[r2SCAN+rVV10 with HSE06 band edges] Se3Zr in P2_1/m, N_Se center, site 2e at 0.61 0.25 0.83: unpaired electrons (charge 0) = 1, unpaired electrons (charge -1) = 0.00
[r2SCAN with HSE06 band edges] La2O2Se in P-3m1, V_La center: unpaired electrons (charge +1) = 0.00, unpaired electrons (charge -2) = 1, unpaired electrons (charge -3) = 0.00